Calculated properties

According to PBEsol, a neutral Al vacancy (site 5 of 5) in In2Al5P5As2 (space group R3m, No. 160) (supercell size: 42 atoms) (remark: doubtful: it relaxed to a cell whose proportions differ from the given one's by over 8%) has a total magnetization of the cell of 1.375 μ_B and a maximum local spin moment of 0.158 μ_B. According to vdW-DF2, a neutral Na vacancy in NaBiTi2O6 (space group P4mm, No. 99) (supercell size: 40 atoms) (remark: doubtful) has a total magnetization of the cell of 0.102 μ_B and a maximum local spin moment of 0.007 μ_B. At the r2SCAN+rVV10 level, substitutional Pb on the Ga site (site 2 of 2) in monoclinic Ga2S3 (space group Cc, No. 9) (1 out of 12) shows a total magnetization of the cell of 1 μ_B and a maximum local spin moment of 0.246 μ_B. At the PBEsol level, substitutional Rh on the Zn site in cubic ZnSe (1 out of 16) shows a total magnetization of the cell of 3 μ_B and a maximum local spin moment of 1.474 μ_B. According to r2SCAN+rVV10, substitutional Ni on the Sn site in stannite-type Cu2HgSnTe4 (1 out of 4) (remark: doubtful: the moment doesn't fit the electron count, so bands are partly filled on this k-mesh) has a total magnetization of the cell of 1.739 μ_B and a maximum local spin moment of 0.784 μ_B. At the SCAN+rVV10 level, a neutral H vacancy in Y2SSeH2 (space group P-3m1) (54-atom cell) shows a total magnetization of the cell of 1 μ_B and a maximum local spin moment of 0.162 μ_B. According to r2SCAN+rVV10, a neutral Cr vacancy (site 3 of 3) in KCr5Se8 (space group C2/m, No. 12) (supercell size: 28 atoms) has a total magnetization of the cell of 24 μ_B and a maximum local spin moment of 3.034 μ_B. At the LDA+U level, Co substituting for Hg in HgTe (space group P3221) (1 in 12) shows a total magnetization of the cell of 3.001 μ_B and a maximum local spin moment of 2.422 μ_B. According to r2SCAN, substitutional Pb on the Li site in hexagonal LiMnBO3 (1 out of 6) (remark: not the ground state) has a total magnetization of the cell of 29 μ_B and a maximum local spin moment of 4.303 μ_B. According to LDA, substitutional O on the Cl site in rocksalt KCl (12.5% O-doped) has a total magnetization of the cell of 1 μ_B and a maximum local spin moment of 1.007 μ_B. According to r2SCAN, substitutional Te on the Sb site in Ba4SbBiO (space group I4mm, No. 107) (1 out of 5) (remark: doubtful) has a total magnetization of the cell of 0.238 μ_B and a maximum local spin moment of 0.008 μ_B. At the r2SCAN level, Cr substituting for Ni in wolframite-type NiMoO4 (space group P2/c) (1 in 4) (remark: not the ground state) shows a total magnetization of the cell of 8 μ_B.